{"formula": "ordered SnS₁.₂₅Te₀.₇₅", "sg": "No. 156", "case": "neutral interstitial sulfur (Sᵢ), 36-atom host supercell, chemical potentials taken from the elemental phases", "xc": "HSE06+D3(BJ)", "remark": "doubtful: it includes the strain energy of another functional's geometry", "E_form [eV]": 0.01}